First-principles data

CuInS₄Si (I4̄, tetragonal), +1% biaxial strain in the (001) plane by DFT-PBEsol -> lowest optical phonon at the zone centre (negative if imaginary) 83.28 cm⁻¹, mean electronic relative permittivity 7.247, long-wavelength refractive index (mean over directions) 2.692
lithium fluorosulfonate (C2/m, monoclinic) by rVV10 -> lowest optical phonon at the zone centre (negative if imaginary) 10.25 cm⁻¹
CdLi₂Se₄Si (I4̄, tetragonal), -1.6% uniaxial strain along [100] by DFT-r2SCAN -> lowest optical phonon at the zone centre (negative if imaginary) 58.64 cm⁻¹
ordered WSe₀.₂₅Te₁.₇₅ (Cm, monoclinic), +1.6% uniaxial strain along [001] by rVV10 -> lowest optical phonon at the zone centre (negative if imaginary) 20.35 cm⁻¹